First-principles data

| Formula | Space group | Case | Method | Remark | Result |
|---|---|---|---|---|---|
| monoclinic zirconium(IV) oxide | - | complex formed by Cl on the O site and Ta on the Zr site (Cl<sub>O</sub>–Ta<sub>Zr</sub>), charge -1, spin 1/2, on the O site with 3 Zr at a mean 2.09 Å, about C1 symmetry, nucleus: O with 2 Zr at 2.06 to 2.13 Å and 1 Ta at 2.09 Å, 2.09 Å from the atom with the most spin | r2SCAN on HSE06 geometries | this charge is never the stable one; the sign means little, as η is near 1 | nuclear quadrupole coupling constant of ¹⁷O -1.47 MHz |
| magnesium monoxide (MgO) | - | complex formed by F on the O site and F on the O site (F<sub>O</sub>–F<sub>O</sub>), charge +1, spin 1/2, about D2h symmetry, nucleus: O with 6 Mg at 2.10 Å, 4.77 Å from the atom with the most spin, mean of 2 alike | r2SCAN on HSE06 geometries | this charge is never the stable one | nuclear quadrupole coupling constant of ¹⁷O -0.39 MHz; spin density integrated over the atom's Voronoi cell 0.004 electrons |
| rutile SnO2 | P42/mnm | Cu on Sn's site, charge 0, spin 3/2, about C2v symmetry, nucleus: O with 1 Cu at 2.08 Å and 2 Sn at 2.22 Å, 2.08 Å from the atom with the most spin | r2SCAN on HSE06 geometries | the ground state is unsure | nuclear quadrupole coupling constant of ¹⁷O -7.61 MHz; spin density integrated over the atom's Voronoi cell 0.771 electrons |
| ferroelectric orthorhombic hafnium(IV) oxide | - | complex formed by Si on the Hf site and an interstitial H atom (Si<sub>Hf</sub>–H<sub>i</sub>), charge 0, spin 1/2, about C1 symmetry, nucleus: O with 3 Hf at 2.06 to 2.13 Å, 2.78 Å from the atom with the most spin | r2SCAN on HSE06 geometries | this charge is never the stable one; the electron may be partly the host's own | nuclear quadrupole coupling constant of ¹⁷O 1.50 MHz; spin density integrated over the atom's Voronoi cell 0.033 electrons |
| ZrSiO4 | I41/amd | P on Si's site, charge 0, spin 1/2, about Cs symmetry, nucleus: O with 1 Si at 1.61 Å and 2 Zr at 2.19 to 2.21 Å, 2.21 Å from the atom with the most spin, mean of 2 alike | r2SCAN on HSE06 geometries | this charge is never the stable one; the sign means little, as η is near 1 | nuclear quadrupole coupling constant of ¹⁷O -2.50 MHz |
| HfZrO4 | Pc | F on O's site next to Ta on Hf's site, polar orthorhombic phase, Hf and Zr in alternate (001) planes, charge -1, spin 1/2, on the O site with 2 Hf and 2 Zr at a mean 2.19 Å, about C1 symmetry, nucleus: O with 2 Zr at 2.04 to 2.21 Å and 1 Hf at 2.11 Å, 3.56 Å from the atom with the most spin | r2SCAN on HSE06 geometries | this charge is never the stable one | nuclear quadrupole coupling constant of ¹⁷O 1.26 MHz; spin density integrated over the atom's Voronoi cell 0.036 electrons |
| hafnium(IV) silicate (HfSiO<sub>4</sub>) | I4<sub>1</sub>/amd, No. 141 | complex formed by Al on the Si site and a Si antisite on the Hf site (Al<sub>Si</sub>–Si<sub>Hf</sub>), charge 0, spin 1/2, about C1 symmetry, nucleus: O with 1 Si at 1.63 Å and 2 Hf at 2.13 to 2.24 Å, 4.92 Å from the atom with the most spin | PBEsol on HSE06 geometries | a lower, rearranged state exists; the sign means little, as η is near 1 | nuclear quadrupole coupling constant of ¹⁷O -2.44 MHz |
| tetragonal SrTiO3 | I4/mcm | Cr on Ti's site, charge 0, spin 1, about C1 symmetry, nucleus: O with 1 Ti at 1.92 Å, 1 Cr at 1.96 Å and 2 Sr at 2.68 to 2.69 Å, 1.96 Å from the atom with the most spin | r2SCAN on HSE06 geometries | some of the distortion may be the host's own | nuclear quadrupole coupling constant of ¹⁷O -2.80 MHz; spin density integrated over the atom's Voronoi cell 0.038 electrons |
| alpha-aluminum(III) oxide | R-3c, No. 167 | Ru on the Al site (Ru<sub>Al</sub>), charge -2, spin 1/2, about C1 symmetry, nucleus: O with 4 Al at 1.79 to 2.09 Å, 4.31 Å from the atom with the most spin | r2SCAN on HSE06 geometries | this charge is never the stable one | nuclear quadrupole coupling constant of ¹⁷O -2.18 MHz; spin density integrated over the atom's Voronoi cell 0.003 electrons |
| zinc monoxide (ZnO) | - | complex formed by Cu on the Zn site and an interstitial Li atom (Cu<sub>Zn</sub>–Li<sub>i</sub>), charge +1, spin 1/2, about C1 symmetry, nucleus: O with 1 Cu at 1.87 Å and 3 Zn at 1.97 to 2.00 Å, 1.87 Å from the atom with the most spin | r2SCAN on HSE06 geometries | - | nuclear quadrupole coupling constant of ¹⁷O -1.48 MHz; spin density integrated over the atom's Voronoi cell 0.080 electrons |
| cubic yttrium sesquioxide | Ia-3, No. 206 | complex formed by N on the O site and an interstitial H atom (N<sub>O</sub>–H<sub>i</sub>), charge -1, spin 1/2, about C1 symmetry, nucleus: O with 4 Y at 2.22 to 2.29 Å, 2.25 Å from the atom with the most spin | r2SCAN on HSE06 geometries | this charge is never the stable one | nuclear quadrupole coupling constant of ¹⁷O -1.00 MHz; spin density integrated over the atom's Voronoi cell 0.060 electrons |
| hexagonal La2O3 | P-3m1 | Ge on La's site next to a vacancy of O, charge 0, spin 1/2, on the O site with 4 La at a mean 2.39 Å, about Cs symmetry, nucleus: O with 5 La at 2.40 to 2.85 Å, 3.19 Å from the atom with the most spin | r2SCAN on HSE06 geometries | this charge is never the stable one | nuclear quadrupole coupling constant of ¹⁷O 1.21 MHz; spin density integrated over the atom's Voronoi cell 0.034 electrons |
| alpha-quartz SiO2 | P3221 | Ge on Si's site next to interstitial Cu, charge 0, spin 1/2, about C1 symmetry, nucleus: O with 2 Si at 1.65 to 1.66 Å and 1 Cu at 1.98 Å, 1.98 Å from the atom with the most spin | PBEsol on HSE06 geometries | this charge is never the stable one; the sign means little, as η is near 1 | nuclear quadrupole coupling constant of ¹⁷O 4.71 MHz |